DFT results

WC run on ZnLa2C2 in I4/mmm finished: R at 589 nm = 51.62 %, refractive index at a wavelength of 589 nm = 2.950, imaginary part of the refractive index at 589 nm = 2.965, refractive index at a wavelength of 193 nm = 1.842, imaginary part of the refractive index at 193 nm = 1.379
LDA run on intermetallic VMnIrNi in Pmmm, orthorhombic finished: formation energy from the elements = -0.3 eV per atom
r²SCAN run on iron indium nitride Fe7InN2 in Fm-3m, cubic finished: density of states N(E) averaged over approximately EF ± 0.2 eV = 0.675 states/eV per atom, spin polarization P close to the Fermi level = -75.14 %, maximum local spin moment = 3.129 μB
LDA run on Cs3Cl2Br in P-6m2, hexagonal, uniaxial strain ∥ [0001]: +0.8% finished: electron effective mass = 0.53 m_0